We ran DFT (PBEsol) on TiCrSiC3 [P3m1] (same cell size and shape as WTiSiC3) and found that its density of states within about 0.2 eV of the Fermi energy is 0.410 states/eV per atom, its spin polarization P close to the Fermi level is 11.64 %, its modulus of rigidity (Hill average) is 42.35 GPa, its aggregate Young's modulus Y (VRH) is 115.7 GPa, its elastic modulus C11 is 286.0 GPa and its elastic modulus C12 is 98.08 GPa.

When Ni2W [Cmcm] (ε_biax = +2% in the (001) plane) is calculated with DFT (r2SCAN), the density of states within about 0.2 eV of the Fermi energy is 0.714 states/eV per atom, the E_strained − E_unstrained is 15.01 meV atom⁻¹ and the mean biaxial stress (tension positive) is 9.828 GPa.

We ran DFT (PBEsol) on Pt2Ir3Mo [C2/m] (same cell size and shape as MoIr3Co2) and found that its density of states within about 0.2 eV of the Fermi energy is 0.744 states/eV per atom.

We ran DFT (r2SCAN) on Al5Ti4Cu [P4/mmm] (strained +1.5% in shear between [001] and [110]) and found that its density of states within about 0.2 eV of the Fermi energy is 0.653 states/eV per atom, its E_strained − E_unstrained is 1.342 meV atom⁻¹ and its shear stress is 1.857 GPa.

When Ti5Se4 [I4/m] is calculated with DFT (r2SCAN), the density of states within about 0.2 eV of the Fermi energy is 0.718 states/eV per atom.

When full-Heusler Co2MnSi is calculated with PBEsol+SOC, the density of states within about 0.2 eV of the Fermi energy is 0.299 states/eV per atom, the largest on-site spin moment is 2.933 μ_B and the max. abs. orbital moment on a single atom is 0.027 μ_B. When Co2MnSi (Fm-3m) is measured, the ordered moment is 3.6 μB (L21, for Mn).

When GaCu2La [P63/mmc] is calculated with LAK, the density of states within about 0.2 eV of the Fermi energy is 0.760 states/eV per atom.

We ran DFT (PBEsol) on Nb6Ta [I4/mmm] and found that its density of states within about 0.2 eV of the Fermi energy is 1.494 states/eV per atom.

We ran DFT (PBEsol) on WHfO4 [I-4m2] and found that its density of states within about 0.2 eV of the Fermi energy is 0.451 states/eV per atom.

We ran DFT (PBEsol) on CuCoPt4Ru2 [C222] and found that its density of states within about 0.2 eV of the Fermi energy is 1.120 states/eV per atom, its spin polarization P close to the Fermi level is -11.57 %, its modulus of rigidity (Hill average) is 122.2 GPa, its aggregate Young's modulus Y (VRH) is 319.3 GPa, its VRH Poisson's ratio is 0.306 and its polycrystalline longitudinal sound velocity is 5.099 km/s.

When Zn4AuHf [P6/mmm] (-0.8% uniaxial strain parallel to [0001]) is calculated with DFT (PBEsol), the density of states within about 0.2 eV of the Fermi energy is 0.347 states/eV per atom, the E_strained − E_unstrained is 0.757 meV atom⁻¹ and the σ (uniaxial, tension positive) is -1.379 GPa.

When RuCaBa2Se6 [I4/m] (ε_biax = +2.4% in the (001) plane) is calculated with SOGGA, the density of states within about 0.2 eV of the Fermi energy is 0.693 states/eV per atom, the spin polarization P close to the Fermi level is -37.35 % and the largest on-site spin moment is 0.760 μ_B.